Simulation summary

According to PBEsol, a Sb dopant on a Ge site (SbGe) in Ge$_6$Ni$_7$Zr$_4$ (space group Im-3m) (1 in 12) has a near-Fermi-level density of states (DOS, window half-width ≈ 0.4 eV) of 0.766 states/eV per atom.

At the r2SCAN+rVV10 level, Al$_2$Cu$_4$Ni (space group R3m) shows a ΔH$_f$ of -0.07 eV atom⁻¹.